Calculated properties

crystal, case, functional, remark, result
"Si(111), with one H on each top Si atom", "etch step (*Si)2Si(OH)2 + H2O(g) + H2O(g) → (*Si)Si(OH)3 + *SiH + H2O(g) (H2O breaking the Si-Si back bond, with a second H2O as the proton's relay; once the site has reacted with 1 H2O), 1.15 nm² cell", r²SCAN+rVV10, -, zero-point contribution to E_coads of both molecules before reaction 0.19 eV
"Si0.5Ge0.5(100)-(2×1), with one H on each dimer atom", "etch step (*Ge)2(*SiH)Ge(OH) + H2O(g) + H2O(g) → (*Ge)2Ge(OH)2 + *SiH2 + H2O(g) (H2O breaking the Ge-Si dimer bond, with a second H2O as the proton's relay), 1.22 nm² cell", r²SCAN+rVV10, one random arrangement of the alloy, zero-point contribution to E_coads of both molecules before reaction 0.20 eV; ZPVE correction to ΔE_rxn (separated products relative to separated reactants) 0.00 eV
"silanol-terminated alpha-quartz SiO2 (0001) surface, 9.7 OH nm⁻², all geminal", "etch step (*O)2SiF(OH) + HF(g) + H2O(g) → (*O)SiF2(OH) + *OH + H2O(g) (HF breaking the Si-O back bond, with H2O as the proton's relay), 1.44 nm² cell", r²SCAN+rVV10, -, zero-point contribution to E_coads of both molecules before reaction 0.18 eV; ZPVE correction to ΔE_rxn (separated products relative to separated reactants) 0.10 eV
β-Si3N4(0001) with surface group densities of 6.0 nm⁻² for NH2 and 6.0 nm⁻² for NH, "etch step (*N)2(*NH)SiBr + HF(g) + H2O(g) → (*N)2(*NH)SiF + HBr(g) + H2O(g) (HF replacing Br, with H2O as the proton's relay), 1.50 nm² cell", r²SCAN+rVV10, -, zero-point vibrational energy (ZPVE) correction to the coadsorption energy of the two unreacted molecules 0.16 eV; ΔE_ZPE (separated reactants → separated products) -0.03 eV